Computed values

At the PBE+D3(BJ) level, WMoS$_{3}$Te (No. 156) (shear strain of +2.25% between the [1-100] and [0001] directions) shows a computed bandgap of 0.50 eV. At the PBE level, GeZrO$_{3}$ (No. 221) (with the lattice vectors of GeTiO$_{3}$) shows a computed E$_{g}$ (direct) of 1.797 eV. At the RPBE level, ordered K$_{0.5}$Na$_{0.5}$I (No. 166) (+1.5% (0001) biaxial strain) shows a computed bandgap of 3.67 eV. According to PBEsol, CaPbTi2O6 (P4mm) (+2.4% uniaxial strain along [110]) has a computed bandgap of 1.96 eV. According to PBEsol, cubic perovskite PbMoO$_{3}$ (6 GPa) has a lowest optical phonon frequency at Γ (imaginary shown as negative) of 62.58 cm⁻¹. According to PBEsol, In$_{3}$PAsSb (No. 8) has a formation energy of -0.13 eV/atom. According to AM05, VW$_{3}$ intermetallic (No. 65) has a formation energy of -0.06 eV/atom. At the HSE06@PBE level, InGaPAs (No. 156) (-3% strain along the [0001] axis, no transverse cell relaxation) shows a computed bandgap of 0.91 eV. At the PBEsol level, ordered ZnS$_{0.5}$Se$_{0.5}$ (No. 166) shows an electronic density of states near the Fermi level (within about 0.2 eV) of 0.261 states/eV per atom and a mean Fermi speed of 3.936 10⁵ m/s. According to r2SCAN+D3(BJ), Sn$_{3}$PtS$_{6}$Se$_{2}$ (No. 8) (remark: doubtful) has an electron effective mass of 0.59 m_0. According to PBE, a 2D form of ordered Hg$_{0.5}$Zn$_{0.5}$Cl$_{2}$ (+0.75% in-plane uniaxial strain perpendicular to the shortest lattice vector) has an electron affinity (EA) of 4.99 eV. At the PBE+U level, gadolinium silver germanide (Gd$_{3}$Ag$_{4}$Ge$_{4}$) (No. 71) shows an atomic volume of 20.9 Å^3/atom. According to PBEsol, barium hafnium zirconium oxide (Ba$_{2}$HfZrO$_{6}$) (No. 225) (-0.5% (001) biaxial strain) has an atomic volume of 14.4 Å^3/atom. According to EAM (force field), CoPt$_{2}$Cu$_{2}$ intermetallic (No. 160) (uniaxial strain ε = -1.5% along [11-20]) has an atomic volume of 12.5 Å^3/atom. According to MACE-MPA-0 (machine-learned potential), IrPt intermetallic (No. 221) has an atomic volume of 15.6 Å^3/atom. At the r2SCAN level, CSi9 (Cm) (-3.6% uniaxial strain along [001]) shows a cell parameter a of 12.19 Å, a length of lattice vector b of 3.711 Å, a c-axis lattice parameter of 8.743 Å, a crystal density of 2.528 g cm⁻³, a mean nearest-neighbor separation of 2.158 Å and a shortest center-to-vertex distance in the Si coordination polyhedron of 1.894 Å.